Computed values

When Ni3Cu2Ga(100) [Cmmm] (11.0 Å thick) is calculated with r2SCAN, the density of states within about 0.2 eV of the Fermi energy is 0.571 states/eV per atom.

When the (110) surface of ZrNb4Mn5 [P4/mmm] (8.6 Å film) is calculated with HSE06, the density of states within about 0.2 eV of the Fermi energy is 0.545 states/eV per atom, the spin polarization around the Fermi energy is -22.62 % and the maximum local spin moment is 3.513 μ_B.

When the (10-10) surface of CoNi3 [R-3m] (5.6 Å film) is calculated with PBEsol, the density of states within about 0.2 eV of the Fermi energy is 1.485 states/eV per atom, the spin polarization around the Fermi energy is -78.43 % and the maximum local spin moment is 1.878 μ_B.

When a film with its surfaces parallel to the (110) planes of Mg8La (~14 Å thick ({100} of the parent cubic lattice)) is calculated with HSE03+SOC, the density of states within about 0.2 eV of the Fermi energy is 0.553 states/eV per atom.